Computed values

formula; symmetry; system; method; remark; result
surface step IrF2* + H* → IrF* + HF* on the Al/Ir-terminated (110) face of IrAl; -; -; optB88-vdW//rev-vdW-DF2; this method puts whole depositions too far uphill; surface reaction energy ΔE, each adsorbate in its own cell 0.59 eV
Dy2O3; Ia-3; interstitial Na; DD-RSH-CAM; this charge state isn't settled; "closest sodium–oxygen distance, charge state +1 2.29 angstrom; closest sodium–oxygen distance, charge state -1 2.29 angstrom"
β-Si3N4(0001) bearing 6.0 NH2 groups and 6.0 NH groups per nm²; -; reaction N-H* + SiMe3(NEt2) → N-SiMe3* + HNEt2 (first ligand exchange), 1.50 nm² cell; ωB97M-V//r2SCAN+rVV10; "r2SCAN+rVV10 missed its lab check on barriers; a higher saddle may lie on the way; includes a rearrangement after desorption"; overall reaction barrier, maximum energy rise from any state to a subsequent state, including product desorption 1.85 eV
cubic SiC (3C, F-43m) doped with 7.6×10²⁰ cm⁻³ Bi (1.56% of the Si sites); -; periodic array of neutral dopants, at the undoped r2SCAN lattice, no spin-orbit coupling; r²SCAN; the same calculation in HSE06 missed its lab check; "optical mass m_opt of the unperturbed host bands filled to the same electron concentration 0.343 m0; unscreened ħω_p (undoped host, rigid bands, same electron concentration) 1.74 eV"
the gas-phase silylation RhCl(CO)2 + SiH4 → Rh(SiH3)(CO)2 + HCl; -; -; r2SCAN-D4//ωB97X-D3(BJ); not checked against measurements; ΔH_rxn at 298 K 37.1 kJ/mol
Si; Fd-3m; recoiling Si atom, bonded to 4 Si, 144-atom cell at 0 K, kicked about 3° off [311], 32° from pointing at a bonded neighbour, on a line that passes 1.2 Å from the Si atom 2.0 Å ahead; r2SCAN molecular dynamics; -; "maximum kinetic energy of any atom other than the PKA at a recoil energy of 20.6 eV 5.6 eV; maximum kinetic energy of any atom other than the PKA at a recoil energy of 22.6 eV 6.0 eV; maximum kinetic energy of any atom other than the PKA at a recoil energy of 24.8 eV 6.4 eV"
Hf–O bond cleavage in Hf(OH)3-OHf(OH)3 (a cluster model of HfO2) by H3PO4 in aqueous solution; -; 3 further explicit waters, etchant at 1 mol/L, a path on which the metal first binds the new group; LC-ωPBE-D3(BJ)/SMD//B3LYP-D4; "this method missed its lab check; a lower path may exist; the metal has fewer neighbors than in many solids, so may react far more easily than its film; the metal may hold too few waters; ωB97M-V's barriers on metals are below measured ones; forms with a further bridge, which can be much lower, were left out"; "largest free energy barrier at 25 °C measured from the reactants or any preceding on- or off-pathway minimum 50.8 kJ/mol; log10 of the reaction rate per bond in 1/s from the Eyring equation at 25 °C with 1 M etchant 3.9"
an isolated pair of neutral H and Ba atoms; -; lowest electronic state found, relative to the separate atoms; scalar-relativistic MP2; not checked against measurements; "interaction energy at a separation of 0.05 Å 10382.6 eV; interaction energy at a separation of 0.07 Å 6479.2 eV; interaction energy at a separation of 0.1 Å 3762.5 eV; interaction energy at a separation of 0.125 Å 2613.7 eV; interaction energy at a separation of 0.2 Å 1155.4 eV; interaction energy at a separation of 0.35 Å 353.7 eV"
amorphous InGaZnO4 of low density (5.53 g/cm³); -; Ga atom (bonded to 5 O at 1.85 to 2.05 Å), defect-free, quenched sample 5; HSE06 on r2SCAN geometries; "such values missed their lab check; a learned potential made the glass"; gallium-71 quadrupolar coupling C_Q -22.8 MHz
amorphous SiO2 with 4.1 OH per nm²; -; "C atom (in C7H6O; bonded to 3 C) of reacted benzaldehyde (inserted into a surface Si-O bond), coverage 0.69 per nm²"; r2SCAN+rVV10; "one small patch, and a learned potential made the glass; the surface is metastable, as it has a lower form; other products may be lower"; "minimum bond distance r_min(C–C) 1.39 angstrom; d_max(C–C) 1.50 angstrom; height relative to the topmost heavy atom of the surface before adsorption 0.2 angstrom"
S + Ta system (two neutral atoms in free space); -; lowest electronic state found, the interaction energy over the bare nuclei's repulsion; scalar-relativistic r2SCAN; "not checked against measurements; lacks spin-orbit coupling, which matters here"; "screening function at an interatomic distance of 1.5 Å 0.000758; screening function at an interatomic distance of 1.6 Å 0.000248; screening function at an interatomic distance of 1.8 Å -0.000392; screening function at an interatomic distance of 2 Å -0.000684"
L21 ScPt2In; -; r2SCAN structure; r2SCAN+SOC + Boltzmann transport with a constant relaxation time; "the same calculation in r2SCAN missed its lab check on Hall coefficients for a constant mean free path; the lattice has imaginary phonons at 295 K in one or more functionals"; low-field ordinary Hall constant at 295 K (positive if hole-like) 0.338 ×10⁻¹⁰ m³/C
Mg-doped polar orthorhombic Hf0.5Zr0.5O2 (Pca2₁) with Mg on 6.25% of cation sites and charge-compensating vacancies on 3.12% of O sites; -; (111) film at 0% biaxial strain, one quasi-random Hf15Zr15Mg2O62 cell; r²SCAN; not checked against measurements; "unit-cell edge length a 5.246 angstrom; lattice constant b 5.063 angstrom; lattice constant c 5.077 angstrom"
[Zn(OH)4]²⁻ in aqueous solution; -; tetrahedral, singlet; B3LYP-D4/C-PCM with 12 explicit outer waters; -; "mean Zn–OH bond distance 1.990 angstrom; average hydrogen-bond number ⟨NHB⟩ (donor: solute, acceptor: outer waters) 3; average number of HBs accepted from the outer solvating waters 8"
bond scission of adsorbed BHCl that gives BCl* and H* on nickel (111); -; -; harmonic transition-state theory on optB88-vdW//rev-vdW-DF2; the same calculation in rev-vdW-DF2 missed its lab check on barriers; log10 of the site-normalized backward rate constant in s⁻¹ at unit coverages, 300 °C 9.5
a shorted capacitor of wurtzite GaN (0001) between B-ended ZrB2(0001) electrodes; -; 8 cation planes thick, AlB2-type ZrB2 strained to fit the film, abrupt single-domain model; r2SCAN+rVV10; "not checked against measurements; sensitive to the k-mesh; a band edge is near the Fermi level in r2SCAN+rVV10, so carriers may spill into the film"; normal component of the electric field within the film (negative if directed against the polarisation) 7.3 MV/cm